Rh$_4$O$_3$ [P-4m2, No. 115] / r2SCAN (remark: the magnetic order is undecided) / magnetic moment 0.0 μB/atom
InGaTiO$_5$ [P-1, No. 2] / r2SCAN+U / magnetic moment 0.0 μB/atom